Simulation summary

Calculations on Hf2Fe2IrRhAlIn in I2_12_12_1 with DFT-PBEsol yield an E_f of -0.57 eV atom⁻¹.